First-principles data

monoclinic hafnia (space group P2_1/c), O_{i}, M_tot = 0 μ_B at q = 0, M_tot = 1 μ_B at q = -1 | HSE06 hybrid DFT (remark: one charge is never the lowest (negative U)) | transition level above valence band (0/-1): 2.89 eV | transition level below conduction band (0/-1): 2.83 eV